DFT results

RuAs in Pnma by r²SCAN+rVV10 => total magnetic moment per atom 0.00 Bohr magnetons per atom
RbClO4 in I4_1/amd by PBE0 => total magnetic moment per atom 0.00 Bohr magnetons per atom